First-principles data

1. orthorhombic CrSb2 (chromium diantimonide) (Pnnm), (0 0 1) facet, 7.9 Å slab: PBEsol density of states within about 0.2 eV of the Fermi level 0.670 states/eV per atom, spin polarisation near the Fermi level 31.73 %, largest spin moment on one atom 3.418 μB
2. trigonal Ti4S4TeSe3 (P3m1), 2D slab, thickness of 3 layers: r²SCAN+D3(BJ)-ATM+SOC density of states within about 0.2 eV of the Fermi level 0.225 states/eV per atom
3. C54 titanium disilicide (0 1 0) surface (Fddd), 6.2 Å slab: LDA density of states within about 0.2 eV of the Fermi level 0.603 states/eV per atom
4. tetragonal NbGa3 (1 0 0) surface (I4/mmm), 7.7 Å slab: WC density of states within about 0.2 eV of the Fermi level 0.565 states/eV per atom
5. beta-tin (1 0 0) surface (I4_1/amd), 5.9 Å slab: revPBE density of states within about 0.2 eV of the Fermi level 0.580 states/eV per atom
6. orthorhombic TiNbSi2 (1 0 0) surface (Immm), 7.2 Å slab: PBE density of states within about 0.2 eV of the Fermi level 0.694 states/eV per atom
7. hexagonal Mg3ZnIn2 (0 1 0) surface (P-62m), 19.9 Å slab: r²SCAN density of states within about 0.2 eV of the Fermi level 0.339 states/eV per atom
8. 6R-tantalum disulfide: PBEsol density of states within about 0.2 eV of the Fermi level 0.544 states/eV per atom
9. HfZr2N3 (P-3m1), (10-10) surface, 11.1 Å film: r²SCAN+rVV10 density of states within about 0.2 eV of the Fermi level 0.356 states/eV per atom
10. cubic PdSe2 (palladium diselenide) (Pa-3), (1 0 0) facet, 6.2 Å slab: PBE density of states within about 0.2 eV of the Fermi level 0.285 states/eV per atom
11. orthorhombic WMoGeSi3 (0 1 0) surface (Amm2), 9.1 Å slab: LDA density of states within about 0.2 eV of the Fermi level 0.485 states/eV per atom
12. Pt (Fm-3m): WC density of states within about 0.2 eV of the Fermi level 1.882 states/eV per atom, mean Fermi velocity 4.087 10⁵ m/s
13. S-MgCuAl2 (0 0 1) surface, 3.5 Å slab: r²SCAN density of states within about 0.2 eV of the Fermi level 0.714 states/eV per atom
14. Hf2CrN3 (P-3m1), (10-10) surface, 11.0 Å film: PBE density of states within about 0.2 eV of the Fermi level 0.389 states/eV per atom, spin polarisation near the Fermi level 7.08 %, largest spin moment on one atom 1.974 μB
15. ε-Cu3Sn (Pmmn), (001) surface, 9.6 Å film: PBEsol density of states within about 0.2 eV of the Fermi level 0.385 states/eV per atom
16. monoclinic TiTaGe2Si2 (C2): PBEsol density of states within about 0.2 eV of the Fermi level 0.281 states/eV per atom